Computed values

Q: What does r2SCAN give for Zn4SnGeO8 [F-43m]?
A: The volume is 11 Å^3/atom.